Task: estimate the r²SCAN shifted to the HSE06 gap result for Cu<sub>2</sub>Ge(PO<sub>4</sub>)<sub>2</sub>(OH)<sub>2</sub>·4H<sub>2</sub>O (P2<sub>1</sub>/c).
Answer: real part of the refractive index for E ∥ b at 589 nm 1.56, n(589 nm) at 6° from c 1.59 and index of refraction at 589 nm approximately perpendicular to the bc-plane 1.60

Q: What does r²SCAN shifted to the HSE06 gap give for PtRuO<sub>4</sub> (I4<sub>1</sub>md)?
A: The n<sub>⊥c</sub> (λ = 589 nm) is 4.18 and the refractive index along the c axis at 589 nm is 4.09.

Task: estimate the r²SCAN shifted to the HSE06 gap result for ordered Cs<sub>0.5</sub>Rb<sub>1.5</sub>CrO<sub>4</sub> (P-3m1).
Answer: n<sub>⊥c</sub> (λ = 589 nm) 1.81 and refractive index along the c axis at 589 nm 1.83

Q: What does r²SCAN shifted to the HSE06 gap give for LiAsF6·H2O (Imma)?
A: The refractive index n along [100] at λ = 589 nm is 1.40, the real part of the refractive index for E ∥ b at 589 nm is 1.42 and the refractive index along the c axis at 589 nm is 1.41.